DFT-HSE06 run on Ca₂TeCl₂ in P3̄m1, on the lattice of Sr2TeCl2 finished: theoretical band gap = 3.66 eV
optPBE-vdW run on Na2ScInBr6 in R3 (remark: doubtful) finished: hole mass (harmonic mean over directions) = 4.635 m_e